Simulation summary

gaseous VI4, name: vanadium tetraiodide by ωB97X-D3(BJ) => V-I distance (center to ligand) 2.451 Å, smallest I-V-I angle 108 degrees, largest I-V-I angle 110 degrees